Computed values

monoclinic perovskite bismuth scandium oxide by r²SCAN+rVV10 -> bulk elastic modulus 103 GPa
magnesium molybdate (space group #148) by r²SCAN+rVV10 -> bulk elastic modulus 48 GPa